Q: What does HSE06 hybrid DFT give for Zr4AlIn in Pm?
A: The computed VBM–CBM gap is 0.0 eV.